{"formula": "skutterudite RhSb₃", "case": "-1.2% equibiaxial strain in (001)", "xc": "revTPSS", "energy relative to the unstrained cell [meV/atom]": 4.894, "mean in-plane stress, positive in tension [GPa]": -2.696}